DFT results

WMo2Al8 (C2/m) by PBEsol -> bulk modulus 153 GPa